Calculated properties

Within r²SCAN, TmNiSn [Pnma] is found to have a volume of 19.5 Å^3/atom.

Within derived from the RPA on formation and cohesion (on r²SCAN's orbitals), NaCdAs [Pnma] is found to have a gravimetric heat of formation (RPA, exothermic positive) of 0.661 kJ/g.

Within r²SCAN+rVV10, the (112) surface of CdSnSb2 [I-42d] is found to have a specific surface energy of 0.61 J m-2.

Within r²SCAN, CrWO4 [Cmmm] is found to have a volume of 10.5 Å^3/atom.